Al$_{2}$Au$_{3}$CuZr$_{2}$ (space group P3m1) was studied in r2SCAN meta-GGA, where its number of electrons in occupied 3p states per Al atom equals 2.7 and its centroid of the occupied Al 3p PDOS (E$_{F}$ = 0) equals -3.40 eV.
Within r2SCAN meta-GGA, Cu$_{4}$La$_{3}$As$_{4}$O$_{2}$ (space group I4/mmm) is found to have a number of electrons in occupied 5d states per La atom of 1.6, a centroid of the occupied La 5d PDOS (E$_{F}$ = 0) of -3.38 eV, a number of electrons in occupied 4f states per La atom of 0.2, a centroid of the occupied La 4f PDOS (E$_{F}$ = 0) of -2.47 eV, a number of electrons in occupied 3d states per Cu atom of 9.7 and a centroid of the occupied Cu 3d PDOS (E$_{F}$ = 0) of -3.10 eV.
Within r2SCAN meta-GGA, RuZr$_{3}$Sc$_{3}$Te$_{2}$ (space group P-62m) is found to have a Sc 3d partial density of states at the Fermi level per eV per Sc atom of 0.51, a Zr 4d partial density of states at the Fermi level per eV per Zr atom of 0.51, a Ru 4d partial density of states at the Fermi level per eV per Ru atom of 0.34, a Te 5s partial density of states at the Fermi level per eV per Te atom of 0.006 and a Te 5p partial density of states at the Fermi level per eV per Te atom of 0.025.
K2Ca2IrO6 (space group C2/m) was studied in r2SCAN meta-GGA, where its electron DOS effective mass equals 18 m_e, its electron effective density of states (Nc) at room temperature equals 1.8e+21 cm⁻³, its energy distance to the next-lowest conduction band with the same spin orientation equals 0.00 eV, its effective mass of holes equals 12 m_e, its m$_{dh}$* equals 15 m_e and its effective density of states for holes at room temperature equals 1.4e+21 cm⁻³.
Within r2SCAN meta-GGA, AgIrLa$_{2}$ (space group Pnma) is found to have an unscreened Drude ħω_p of 2.37 eV, a lowest principal unscreened plasma frequency of 2.13 eV, a lowest-energy plasmon of 11.23 eV, a solar-weighted absorptance of an optically thick sample of 46 %, a visible light transmittance of a 10 nm film of 27 % and an energy width ΔE of the hyperbolic window of 0.00 eV.
VNiO$_{3}$ (space group P-1) was studied in r2SCAN+U, where its average QTAIM charge of Ni equals 1.37 e, its average QTAIM charge of V equals 2.19 e and its average QTAIM charge of O equals -1.18 e.
In$_{7}$Au$_{3}$La (space group R-3c) was studied in r2SCAN meta-GGA, where its bulk resistivity times mean free path along the axis where the product is largest equals 65.8 ×10⁻¹⁶ Ω m².
Within r2SCAN meta-GGA, La$_{2}$Ge$_{5}$ (space group Cmmm) is found to have a volume-normalized absorption cross section of a small nanosphere in water (400–700 nm) of 12 μm²/μm³ and a volume-normalized absorption cross section of a small nanosphere in water (700–1350 nm) of 4.4 μm²/μm³.